First-principles data

Formula; Symmetry; Case; Theory; Remark; Change in net magnetic moment per vacancy [μ_B]
BeHg2Te3; No. 44; point defect V(Hg)⁰; r²SCAN+rVV10; -; 0.00
Cu2In2S3Te; No. 5; point defect V(S)⁰; r2SCAN meta-GGA; -; 0.00
AlAsO4; I-4; neutral O vacancy; r2SCAN meta-GGA; -; 0.00
IrLuMg2; No. 63; point defect V(Mg)⁰; r2SCAN meta-GGA; -; 0.00
Ba2CdS3; Pnma; neutral S vacancy; r²SCAN+rVV10; -; 0.00
LaPdHg; P-62m; neutral La vacancy; r2SCAN meta-GGA; -; 0.00
Al5CoFe4; No. 123; point defect V(Fe)⁰; r2SCAN meta-GGA; -; 2.2
BiAsS3; Pna21; neutral S vacancy; r2SCAN meta-GGA; -; 0.00
AsSSc; No. 129; point defect V(Sc)⁰; r2SCAN meta-GGA; -; 0.00
O3RhY; No. 62; point defect V(O)⁰; r2SCAN meta-GGA; -; 0.00
AgSnSr; No. 62; point defect V(Sr)⁰; r2SCAN meta-GGA; -; 0.00
YPtAs; P63/mmc; neutral Y vacancy; r2SCAN meta-GGA; -; 0.00
LiSbSe2; No. 15; point defect V(Se)⁰; r²SCAN+rVV10; -; 0.00
BeHgSe2; No. 122; point defect V(Se)⁰; r²SCANh; -; 0.00
HfN4Zr3; No. 166; point defect V(N)⁰; r2SCAN meta-GGA; -; 0.00
GeO4Sn; No. 65; point defect V(O)⁰; HSE06 hybrid DFT; -; 0.00
Hf3N4Na; No. 194; point defect V(N)⁰; r2SCAN meta-GGA; -; 0.00
AcGaO3; No. 221; point defect V(O)⁰; r2SCAN meta-GGA; -; 0.00
Ga2GeMgN4; No. 31; point defect V(N)⁰; r2SCAN meta-GGA; -; 1
Cd2Ta2O7; Fd-3m; neutral O vacancy; r2SCAN meta-GGA; -; 0.00
NTa2Zr; No. 129; point defect V(N)⁰; r2SCAN meta-GGA; -; 0.00
CuTi2; No. 139; point defect V(Cu)⁰; r2SCAN meta-GGA; -; 0.00
manganese aluminate spinel; -; point defect V(Al)⁰; r2SCAN meta-GGA; -; 0.00
HgPt2S3; No. 164; point defect V(Pt)⁰; r2SCAN meta-GGA; -; 0.00
F20O5Te4W; No. 2; point defect V(Te)⁰; r²SCAN+rVV10; -; 0.00
LaMnO6SbSr; No. 7; point defect V(O)⁰; r²SCAN+U; -; 0.00
SmIrIn; P-62m; neutral In vacancy; r2SCAN meta-GGA; 4f moments left out; 0.00
AuKO; No. 139; point defect V(O)⁰; r2SCAN meta-GGA; -; 0.00
Zr3SnO8; P-43m; neutral Zr vacancy; r2SCAN meta-GGA; -; 2
double perovskite strontium nickel tungstate; No. 87; point defect V(O)⁰; r2SCAN meta-GGA; -; 0.00
NiO6Pt3; No. 65; point defect V(O)⁰; r²SCAN+U; -; 0.00
AgPSr; No. 194; point defect V(Ag)⁰; r2SCAN meta-GGA; -; 0.00